Q: What does r2SCAN+rVV10 give for a surface Mo atom (bonded to 2 O and 10 Mo, and to Cl of the adsorbate; 1.1 Å below the adsorbate-free surface's top heavy atom) beside reacted HCl (split into Cl (on Mo) and H (on Mo)) on Mo(110)-(2×1)-O (θ = 1/2, 3-fold hollow sites) (surface concentration Γ = 0.89 nm⁻²) (remark: other products may be lower)?
A: The shortest bond length Mo-O is 2.05 Å, the longest bond length Mo-O is 2.08 Å, the shortest bond length Mo-Mo is 2.68 Å, the longest bond length Mo-Mo is 3.17 Å and the bond length Mo-Cl (to the adsorbate) is 2.59 Å.